Calculations on a pair of neutral Cl and Nb atoms in vacuum (lowest state found, referenced to the free atoms) with scalar-relativistic Hartree-Fock (remark: not checked against measurements) yield an interaction energy at a separation of 1.2 Å of 53.74 eV, an interaction energy at a separation of 1.3 Å of 35.38 eV, an interaction energy at a separation of 1.4 Å of 23.00 eV, an interaction energy at a separation of 1.5 Å of 14.52 eV, an interaction energy at a separation of 1.6 Å of 8.578 eV and an interaction energy at a separation of 1.8 Å of 1.467 eV.
With transition-state theory on optB88-vdW//r2SCAN+rVV10, we obtain for the reaction NH2* + BuPO3H2 → O2P(OH)Bu* + NH3 (BuPO3H2 = butylphosphonic acid) on AlN(0001) with every outermost Al atom capped, 75% by NH2 and 25% by NH3 (lateral cell area 1.00 nm², under 10 Pa of gas) (remark: r2SCAN+rVV10 missed its lab check on sticking probabilities; a higher saddle may lie on the way; the polar slab has an unscreened field; with estimated vibrations) a log k (base 10, k in s⁻¹) for the surface reaction from the adsorbed state at 250 °C of -16.9.
Calculations on the 180° domain wall on the (21-30) plane in wurtzite LiI (IDB* wall with one kink per 2.5 unit cells, moving by kink propagation, -3% biaxial strain in the basal plane) with DFT (r2SCAN) (remark: not checked against measurements) yield a domain wall energy per unit area of 35.6 mJ/m², a Peierls barrier of the domain wall per unit area of 26.1 mJ/m² and a polarization change across the domain wall of 48.6 μC/cm2.
Calculations on an Bi atom dissolved interstitially in amorphous Si3N4 (charge q = +1, average of all cells) with r2SCAN+rVV10 on r2SCAN geometries (remark: not checked against measurements; a learned potential made the glass; the guest binds to a flaw of the glass in some cells; a lower path may be missing) yield a ΔE‡ for 10 Å migration from the lowest-energy site of 5.65 eV.
Calculations on an unsupported (110) film with a thickness of 1.06 nm, made of IrAl (Pm-3m, no. 221) (5 atomic planes, ordered array of 7.9 O adatoms per nm² on the upper surface) with DFT (r2SCAN) (remark: not checked against measurements) yield an oxygen adsorption energy ΔE_ads per adatom (referenced to ½ O2, negative if favorable, without zero-point correction) of -3.10 eV.
Calculations on loss of neutral NC4H8 on electron ionization of gas-phase Si(NC4H8) to leave Si⁺ and 2 free electrons (ligand: pyrrolidino) with B2GP-PLYP-D3(BJ)//ωB97X-D3(BJ) (remark: not checked against measurements) yield a thermochemical threshold at 0 K of 11.89 eV.
Calculations on a C atom (bonded to H and 2 C, and to Si of the surface) of intact adsorbed thiophene on bare NiSi(010), in the setting Pnma, whose b is the shortest axis (coverage 0.89 per nm²) with r2SCAN ΔSCF on r2SCAN+rVV10 geometries (remark: not checked against measurements; the thin slab distorts; the surface is metastable, as it has a lower form) yield a core-level C 1s binding-energy shift (relative to C bonded to H and 2 C in gaseous thiophene, after adding the adsorbate-free surface's work function) of -1.28 eV, an initial-state part of the C 1s shift (relative to C bonded to H and 2 C in gaseous thiophene, after adding the adsorbate-free surface's work function) of 1.38 eV and a final-state (screening) part of the C 1s shift (relative to C bonded to H and 2 C in gaseous thiophene, after adding the adsorbate-free surface's work function) of -2.66 eV.
Calculations on the aqueous conversion of [Sc(NH3)(OH)(H2O)4]²⁺ (octahedral, singlet) to [Sc(NH3)(OH)(H2O)5]²⁺ (capped octahedral, singlet) (water in the balanced reaction taken as liquid) with ωB97M-V/SMD//B3LYP-D4 with 12 explicit outer waters and a learned potential's vibrations (remark: not checked against measurements; unsure by about 10 kJ/mol) yield a ΔG°(25 °C) of 8.0 kJ/mol.
Calculations on the reaction Mo(CH2CHCHCH2)3* → Mo(CH2CHCHCH2)2(CH2CHCHCH)* + H* on Mo(110) with RPBE//rev-vdW-DF2 (remark: the barrier may be far too high, as the path may not begin at the reactant's lowest pose) yield an activation energy from the adsorbed reactant of 3.29 eV and an ETS relative to the gas-phase reactant of 0.34 eV.
Calculations on the aqueous equilibrium [Ga(C4H4O6)(H2O)4]⁺ ⇌ [Ga(C4H3O6)(H2O)3] + H2O + H⁺ (ligand, in any protonation state: L-tartrate) with ωB97M-V/SMD//B3LYP-D4 with 12 explicit outer waters (remark: this method missed its lab check; the method's mean absolute error on like measurements is 1.6 log units) yield a pK_a at 25 °C of 2.3 and a standard molar Gibbs energy of reaction at 25 °C of 12.9 kJ/mol.
Calculations on the cleavage of the Si–O bond in the Ga silicate model cluster Si(OH)3-OGa(OH)2(H2O) by aqueous HF in the presence of H3O⁺ (1 M pre-complexed etchant, +3 explicit H2O, associative route, alternative to the lowest route found) with PBE0-D3(BJ)/SMD//B3LYP-D4 (remark: this method missed its lab check; the metal has fewer neighbors than in many solids, so may react far more easily than its film; the metal may hold too few waters; forms with a further bridge, which can be much lower, were left out) yield a maximum Gibbs energy rise from the reactants or any minimum to a later transition state at 25 °C of 58.4 kJ/mol.
Calculations on the gas-phase reaction e + Zr(SH)4 → SH⁺ + Zr(SH)3 + 2e with PBE0-D3(BJ)//ωB97X-D3(BJ) (remark: not checked against measurements) yield a thermochemical threshold at 0 K of 14.15 eV.
With r2SCAN+rVV10//rev-vdW-DF2, we obtain for the reaction OH* → H* + O* on Si-terminated ZrSi2(021) (axes c < a < b) (remark: the same calculation in rev-vdW-DF2 missed its lab check) an activation energy from the adsorbed reactant of 1.22 eV.
With HISS, we obtain for O interstitial in amorphous In-Ga-Zn-O (In:Ga:Zn = 3:1:1) (at a site where it relaxes in charge state 0 to a peroxide ion, with O–In bonds of 2.26, 2.29 and 2.31 Å on one O and 2.27 and 2.28 Å on the other) (remark: a learned potential made the glass; not checked against measurements, and a related check on crystals missed; a single hole may be bound too weakly; one site in one model) a correlation energy U of -0.39 eV.
With RPBE, we obtain for the Σ9 (114)[1-10] symmetric tilt grain boundary in rock-salt HfN (remark: not checked against measurements) a γGB of 1.562 J/m^2.
Calculations on Zn at a substitutional site (ZnSi) in diamond cubic silicon (neutral charge state, spin magnetic moment 2 μB) with DFT (r2SCAN) (remark: rough, as its electronic state depends on the k-points; sensitive to a small gap between the defect's levels) yield an on-site spring constant k_min of zinc in the most compliant direction of 5.6 eV/Å², an on-site IFC of Zn (intermediate axis) of 5.6 eV/Å² and a maximum principal value of the onsite force-constant tensor Φii of the zinc atom of 9.8 eV/Å².